First-principles data

Pt (space group Fm-3m, no. 225), Rh_Pt at the ISF on the (111) plane | RPBE on r²SCAN geometries (remark: not checked against measurements; this method finds another magnetic state) | E_seg at the site nearest the fault plane, negative for binding: 0.019 eV | minimum segregation energy among sites near the fault, negative if attractive: -0.014 eV
dissociation of Al(Me-amd)(CH3)* into Al(CH3)* and Me-amd* on Ni2Al3(10-11) with Al termination, Me-amd: N,N'-dimethylacetamidinate | harmonic transition-state theory on rev-vdW-DF2 (remark: this method missed its lab check on barriers) | decadic logarithm of the forward rate coefficient in s⁻¹ at 200 °C: 5.1 | decadic logarithm of the forward rate coefficient in s⁻¹ at 300 °C: 6.7 | decadic logarithm of the forward rate coefficient in s⁻¹ at 400 °C: 7.8 | log10 of the site-normalized backward rate constant in s⁻¹ at unit coverages, 300 °C: 5.1
ZnTe (space group F-43m, no. 216), vacancy-vacancy pair (VZn–VZn), most stable geometry for each charge state | DD-r²SCAN (remark: not checked against measurements) | relaxation volume ΔV_rel of the -2 charge state, Fermi energy at the valence band edge: -19.2 Å3 | relaxation volume for q = -2, E_F at the CBM: -53.0 Å3 | lowest (most negative or least positive) strain derivative of the formation energy among defect orientations, (001) biaxial tension, charge state -2, Fermi level at the valence band maximum: 25 meV/% | max. slope of formation energy vs. (001) biaxial tensile strain across orientational variants of the defect, q = -2, E_F = VBM: 117 meV/% | rate of change of the formation energy with uniaxial-stress tensile strain along [110], q = -2, Fermi energy at the valence band edge, lowest value over orientations: 7 meV/% | upper limit over orientations of the formation energy vs. tensile strain slope, uniaxial stress along [110], charge -2, Fermi energy at the valence band edge: 95 meV/%
a single Co adatom on Cu(110) under 3% of biaxial tension | r²SCAN+rVV10 (remark: the adatom is metastable, as it's lower once it enters or rearranges the surface) | adatom–Cu bond length (shortest) at the most stable site: 2.31 Å | h_ad at the global-minimum site (zero at the clean surface's outermost atom): 1.10 Å | q_Bader at the most stable adsorption site: 0.15 e | abs(m_s) of the adatom from Hirshfeld partitioning, lowest-energy adsorption site: 2.05 Bohr magnetons
alpha-quartz SiO2 (space group P3_221, no. 154), Na-B pair (Na_i–B_Si), most stable geometry for each charge state | HSE06 (remark: not checked against measurements) | minimum principal component of the elastic dipole tensor for q = 0 (positive = expansive): -4.6 eV | second-largest principal component of the elastic dipole tensor for charge state 0 (positive if the defect expands the lattice): -2.5 eV | P_1 in the 0 charge state (elastic dipole principal values ordered P_1 ≥ P_2 ≥ P_3, positive for dilatation of the crystal): 3.5 eV
RuAl (space group Pm-3m, no. 221), Sc substitutional on Al (ScAl), Δμ_i ≤ 0 and vacancy E_f ≥ 0 as the only bounds on the rich limits, no limits from other compounds | optB86b-vdW on r²SCAN geometries (remark: not checked against measurements) | heat of solution of bulk scandium at the Ru-rich limit: -1.05 eV | heat of solution of bulk scandium at the Al-rich limit: 0.20 eV
hydroxylated monoclinic HfO2(001), with 7.6 bridging OH per nm², etch step *Hf + *OH + HF(g) + NH3(g) → *Hf-F + H2O(g) + NH3(g) (HF turning OH into H2O, with NH3 as the proton's relay), 1.06 nm² cell | ωB97M-V//r²SCAN+rVV10 (remark: not checked against measurements; a better way to the gas may need less; the product is barely a minimum) | energy required to desorb both product molecules into the gas phase: 2.01 eV
mono-H-terminated Ge(111), one H per top-layer Ge, etch step (*Ge)SiH2(OH) + H(g) → *Ge• + SiH3(OH)(g) (H• breaking the last Si-Ge back bond, from the Si side), A = 1.25 nm² per surface cell | HSE06-D3(BJ)//r²SCAN+rVV10 with a ωB97M-V cluster correction (remark: r2SCAN+rVV10 missed its lab check on barriers; no saddle was found; semilocal DFT tends to lower or remove radicals' barriers) | overall barrier including desorption (largest rise from any state to a later one): 0.29 eV
cubic In2O3, N-Al pair (NO–AlIn), charge +2, spin 1/2, on the In site with 6 O at a mean 2.19 Å, about C1 symmetry, nucleus: In with 5 O at 2.16 to 2.19 Å and 1 N at 2.53 Å, 2.53 Å from the atom with the most spin | HSE06 (remark: the isotropic part lacks core polarization) | ¹¹⁵In HFC tensor principal value closest to zero: -71.4 MHz | indium-115 hyperfine tensor eigenvalue with the second-largest absolute value: -73.6 MHz | largest-magnitude principal component of the indium-115 hyperfine interaction: -78.3 MHz
beta-Ga2O3, Zr-Li pair (ZrGa–LiGa), charge +1, spin 1, on the Ga site with 4 O at a mean 1.84 Å and the Ga site with 6 O at a mean 2.00 Å, about C1 symmetry, nucleus: O with 3 Ga at 1.86 to 2.00 Å, 4.95 Å from the atom with the most spin | DD-PBE0 on HSE06 geometries | isotropic hyperfine interaction with the oxygen-17 nucleus: -14.8 MHz | ¹⁷O dipolar hyperfine coupling T (A∥ = a_iso + 2T): -9.99 MHz | e²qQ/h for ¹⁷O: 4.01 MHz | integrated spin magnetization in the atom's Voronoi volume: 0.111 electrons
distorted, bare (100) slab of cubic TaN, surface Ta atom (bonded to 5 N, and to C of the adsorbate; 0.6 Å below the adsorbate-free surface's top heavy atom; one of 2 alike) beside reacted CF2 (split into C (on N and Ta) and 2 × F (on Ta)), at a coverage of 0.65/nm² | PBEsol ΔSCF on r²SCAN+rVV10 geometries (remark: its lab check passed, but had no case like this; the thin slab distorts; the surface is metastable, as it has a lower form; the slab is probably too thin, so it may be 0.4 eV off; other products may be lower) | Ta 4f7/2 relative binding energy (substrate line set to zero): -0.09 eV
gaseous As(SMe)3⁻, doublet, anion of: tris(methanethiolato)arsine | ωB97X-D3(BJ) | zero-point energy correction: 3.185 eV